At the r2SCAN level, amorphous Mg0.55Si0.38Ti0.07O1.45 (remark: a learned potential made the glass) shows a theoretical gap with tail states of 3.436 eV. According to HSE06, amorphous Si74Y18Al8 oxynitride with 8% N (remark: a learned potential made the glass) has a theoretical gap with tail states of 5.157 eV. According to HSE06, amorphous Si0.89Y0.11O1.94 (remark: a learned potential made the glass) has a theoretical gap with tail states of 6.073 eV. According to HSE06, amorphous silicon tantalum yttrium oxynitride (Si0.52Ta0.27Y0.21O1.236N0.53) (remark: a learned potential made the glass) has a theoretical gap with tail states of 3.814 eV. According to HSE06, amorphous Si56Y44 oxide (remark: a learned potential made the glass) has a theoretical gap with tail states of 5.689 eV. According to HSE06, amorphous silicon yttrium oxynitride (Si0.94Y0.06O1.047N0.615) (remark: a learned potential made the glass) has a theoretical gap with tail states of 4.364 eV. According to HSE06, non-crystalline Si$_{18.2}$Sc$_{9.8}$La$_{8.4}$O$_{63.6}$ (remark: a learned potential made the glass) has a theoretical gap with tail states of 5.738 eV. At the HSE06 level, amorphous Si0.93Sr0.07O1.93 (remark: a learned potential made the glass) shows a theoretical gap with tail states of 5.583 eV. At the r2SCAN level, amorphous La0.51Al0.36Si0.13O1.56 (remark: a learned potential made the glass) shows a theoretical gap with tail states of 4.167 eV. At the HSE06 level, amorphous Mg0.52Al0.35Si0.13O1.3 (remark: a learned potential made the glass) shows a theoretical gap with tail states of 4.787 eV. According to HSE06, non-crystalline Si$_{26.2}$Sc$_{6.5}$Ti$_{1.7}$O$_{65.6}$ (remark: a learned potential made the glass) has a theoretical gap with tail states of 5.156 eV. According to HSE06, amorphous Si45Ta33Al22 oxide (remark: a learned potential made the glass) has a theoretical gap with tail states of 4.792 eV. At the HSE06 level, amorphous Si0.56La0.3Al0.14O1.78 (remark: a learned potential made the glass) shows a theoretical gap with tail states of 5.706 eV. At the HSE06 level, amorphous aluminum silicon oxynitride (Al0.55Si0.45O0.992N0.489) (remark: a learned potential made the glass) shows a theoretical gap with tail states of 4.289 eV. According to HSE06, non-crystalline Al$_{23.3}$Y$_{13.8}$Si$_{2.4}$O$_{60.5}$ (remark: a learned potential made the glass) has a theoretical gap with tail states of 5.257 eV.